Computed values

a single Re adatom on Ni(100) by transition-state theory on RPBE (remark: the same calculation in r2SCAN+rVV10 missed its lab check on barriers; the adatom is metastable, as it's lower once it enters or rearranges the surface; the prefactor is assumed, and may be tenfold off) → kex per path, adatom ↔ surface atom (T = 25 °C) 1.6 s⁻¹, kex per path, adatom ↔ surface atom (T = 100 °C) 490 s⁻¹, kex per path, adatom ↔ surface atom (T = 250 °C) 340000 s⁻¹, kex per path, adatom ↔ surface atom (T = 400 °C) 1.3e+07 s⁻¹
single tantalum adatom on copper (100) subjected to 3% in-plane biaxial compression by transition-state theory on r2SCAN+rVV10 (remark: not checked against measurements; functionals disagree on its spin; the prefactor is assumed, and may be tenfold off) → kex per path, adatom ↔ surface atom (T = 25 °C) 4.6 s⁻¹, kex per path, adatom ↔ surface atom (T = 100 °C) 1100 s⁻¹, kex per path, adatom ↔ surface atom (T = 250 °C) 530000 s⁻¹, kex per path, adatom ↔ surface atom (T = 400 °C) 1.6e+07 s⁻¹
lone Pd adatom on a coherently strained 2 ML Pd overlayer on Mo(110) by transition-state theory on RPBE with r2SCAN+rVV10's prefactor (remark: not checked against measurements; the adatom is partly embedded, or the surface buckles under it; probably depends on the cell's size; the added element's arrangement is assumed; the prefactor is assumed, and may be tenfold off) → kex per path, adatom ↔ surface atom (T = 25 °C) 5.5e-06 s⁻¹, kex per path, adatom ↔ surface atom (T = 100 °C) 0.020 s⁻¹, kex per path, adatom ↔ surface atom (T = 250 °C) 230 s⁻¹, kex per path, adatom ↔ surface atom (T = 400 °C) 40000 s⁻¹
Fe/W(100) (single adatom) by transition-state theory on RPBE with r2SCAN+rVV10's prefactor (remark: the same calculation in r2SCAN+rVV10 missed its lab check on barriers; the prefactor is assumed, and may be tenfold off) → kex per path, adatom ↔ surface atom (T = 25 °C) 1.8e-16 s⁻¹, kex per path, adatom ↔ surface atom (T = 100 °C) 9.3e-11 s⁻¹, kex per path, adatom ↔ surface atom (T = 250 °C) 0.00030 s⁻¹, kex per path, adatom ↔ surface atom (T = 400 °C) 1.2 s⁻¹
a single Au adatom on Pd(100) by transition-state theory on RPBE with PBEsol's prefactor (remark: the same calculation in r2SCAN+rVV10 missed its lab check on barriers; the slab's magnetism may be an artefact; the prefactor is assumed, and may be tenfold off) → kex per path, adatom ↔ surface atom (T = 25 °C) 0.0056 s⁻¹, kex per path, adatom ↔ surface atom (T = 100 °C) 4.7 s⁻¹, kex per path, adatom ↔ surface atom (T = 250 °C) 10000 s⁻¹, kex per path, adatom ↔ surface atom (T = 400 °C) 740000 s⁻¹
single W atom adsorbed on the Al(111) surface at a biaxial tensile strain of 3% by transition-state theory on RPBE (remark: not checked against measurements; functionals disagree on its spin; the prefactor is assumed, and may be tenfold off) → kex per path, adatom ↔ surface atom (T = 25 °C) 8e+08 s⁻¹, kex per path, adatom ↔ surface atom (T = 100 °C) 6.1e+09 s⁻¹, kex per path, adatom ↔ surface atom (T = 250 °C) 6.6e+10 s⁻¹, kex per path, adatom ↔ surface atom (T = 400 °C) 2.7e+11 s⁻¹
Au/Mg(0001) (single adatom) by transition-state theory on PBEsol with r2SCAN+rVV10's prefactor (remark: the same calculation in r2SCAN+rVV10 missed its lab check on barriers; the prefactor is assumed, and may be tenfold off) → kex per path, adatom ↔ surface atom (T = 25 °C) 26000 s⁻¹, kex per path, adatom ↔ surface atom (T = 100 °C) 930000 s⁻¹, kex per path, adatom ↔ surface atom (T = 250 °C) 5.5e+07 s⁻¹, kex per path, adatom ↔ surface atom (T = 400 °C) 5.4e+08 s⁻¹
Os/Ir(100) (single adatom) by transition-state theory on RPBE with r2SCAN+rVV10's prefactor (remark: the same calculation in r2SCAN+rVV10 missed its lab check on barriers; the prefactor is assumed, and may be tenfold off) → kex per path, adatom ↔ surface atom (T = 25 °C) 9500 s⁻¹, kex per path, adatom ↔ surface atom (T = 100 °C) 450000 s⁻¹, kex per path, adatom ↔ surface atom (T = 250 °C) 3.7e+07 s⁻¹, kex per path, adatom ↔ surface atom (T = 400 °C) 4.2e+08 s⁻¹
single Ru atom adsorbed on a pseudomorphic Ti bilayer on Ta(110) by transition-state theory on RPBE with PBEsol's prefactor (remark: not checked against measurements; the added element's arrangement is assumed; the prefactor is assumed, and may be tenfold off) → kex per path, adatom ↔ surface atom (T = 25 °C) 1.5e-07 s⁻¹, kex per path, adatom ↔ surface atom (T = 100 °C) 0.0012 s⁻¹, kex per path, adatom ↔ surface atom (T = 250 °C) 32 s⁻¹, kex per path, adatom ↔ surface atom (T = 400 °C) 9200 s⁻¹
a single Co adatom on Nb(100) by transition-state theory on PBEsol with r2SCAN+rVV10's prefactor (remark: the same calculation in r2SCAN+rVV10 missed its lab check on barriers; the prefactor is assumed, and may be tenfold off) → kex per path, adatom ↔ surface atom (T = 25 °C) 5e-10 s⁻¹, kex per path, adatom ↔ surface atom (T = 100 °C) 1.2e-05 s⁻¹, kex per path, adatom ↔ surface atom (T = 250 °C) 1.2 s⁻¹, kex per path, adatom ↔ surface atom (T = 400 °C) 690 s⁻¹
a single Ni adatom on Rh(110) by transition-state theory on PBEsol (remark: the same calculation in r2SCAN+rVV10 missed its lab check on barriers; a lower route may have been missed; the prefactor is assumed, and may be tenfold off) → kex per path, adatom ↔ surface atom (T = 25 °C) 4.5e-05 s⁻¹, kex per path, adatom ↔ surface atom (T = 100 °C) 0.10 s⁻¹, kex per path, adatom ↔ surface atom (T = 250 °C) 660 s⁻¹, kex per path, adatom ↔ surface atom (T = 400 °C) 86000 s⁻¹
a single Ir adatom on Au(111) by transition-state theory on PBEsol with r2SCAN+rVV10's prefactor (remark: the same calculation in r2SCAN+rVV10 missed its lab check on barriers; functionals disagree on its spin; the prefactor is assumed, and may be tenfold off) → kex per path, adatom ↔ surface atom (T = 25 °C) 0.15 s⁻¹, kex per path, adatom ↔ surface atom (T = 100 °C) 65 s⁻¹, kex per path, adatom ↔ surface atom (T = 250 °C) 68000 s⁻¹, kex per path, adatom ↔ surface atom (T = 400 °C) 3.2e+06 s⁻¹